DFT results

| compound | space group | case | theory | remark | result |
|---|---|---|---|---|---|
| monoclinic Ga3Al4As7 | Cm, #8 | neutral aluminum antisite on the gallium site (Al_Ga) (site 1 of 3), 42 atoms/cell | LDA | - | computed widest gap near the Fermi level 0.716 eV; computed gap between filled and empty levels 0.716 eV |
| rhombohedral In5NP2As2(11-20) surface | R3m, #160 | d_slab = 8.3 Å | PBE | - | electron affinity 4.42 eV |
| wurtzite boron nitride(11-20) surface | - | d_slab = 3.8 Å | PBE | - | ionization potential 6.20 eV |
| Ga5N2P2As | R3m | (11-20) surface, 7.2 Å film | r2SCAN | - | electron affinity 4.08 eV |
| Co4AlFe3 | Im-3m | - | PBE | doubtful: the average over energy may be far from the value at the Fermi level itself, and can even change the other way | density of states within about 0.4 eV of the Fermi level 0.541 states/eV per atom; spin polarisation near the Fermi level -27.06 % |
| LiAlO2 | P41212 | (001) surface, 6.3 Å film | LDA | - | ionization potential 6.66 eV |
| ScCu2GaO4 | P-3m1 | (11-20) surface, 7.7 Å film | LDA | doubtful: it includes the strain energy of another functional's geometry | surface energy 1.20 J/m² |
| tetragonal Cd5Se4Te(100) surface | I-4m2, #119 | d_slab = 8.9 Å | PET-OMAD-S+D3(BJ) (machine-learned potential) | - | surface energy 0.53 J/m² |
| monoclinic aluminum orthoniobate(100) surface | - | d_slab = 17.4 Å | PBEsol | - | electron affinity 4.49 eV |
| monoclinic Pb3Se2Te(010) surface | P2_1/m, #11 | d_slab = 4.4 Å | PBEsol | - | mean distance to the nearest neighbour 2.852 Å; distance between the film's outermost nuclei 2.483 Å; shortest distance between two atoms 2.818 Å |
| tetragonal Si2GeC | P-4m2, #115 | - | GFN1-xTB (tight binding) | - | density of states within about 0.4 eV of the Fermi level 0.110 states/eV per atom |
| elemental silicon-III(110) surface | - | hydrogen-terminated film, 4.7 Å thick | MACE-MPA-0 (machine-learned potential) | - | surface energy relative to the bulk and H2 molecules -0.063 J/m² |
| monoclinic Fe2GeSi | P2_1, #4 | - | SevenNet-0 (machine-learned potential) | - | shear modulus (Hill average) 48.78 GPa; Young's modulus (Hill average) 130.9 GPa; Poisson's ratio (Hill average) 0.341; longitudinal speed of sound in a polycrystal 5.213 km/s; transverse speed of sound in a polycrystal 2.558 km/s; elastic Debye temperature 375.4 K |
| trigonal CrFeSeTe(11-20) surface | P3m1, #156 | d_slab = 7.7 Å | PBEsol | - | density of states within about 0.2 eV of the Fermi level 0.802 states/eV per atom; spin polarisation near the Fermi level -31.39 %; largest spin moment on one atom 2.617 μB |
| body-centered cubic elemental tantalum(110) surface | - | d_slab = 13.9 Å | PBEsol | - | mean distance to the nearest neighbour 2.793 Å; distance between the film's outermost nuclei 11.41 Å; shortest distance between two atoms 2.769 Å |
| rhombohedral GST-124 | R-3m, #166 | neutral germanium vacancy (V_Ge), 28 atoms per supercell, pure elements as reference | r²SCAN+SOC | doubtful: it includes the strain energy of another functional's geometry | formation energy 0.27 eV |